DFT results

GGA-PBE predicts that rhombohedral ScBiAl2O6 in R32 has a me* of 0.50 mₑ.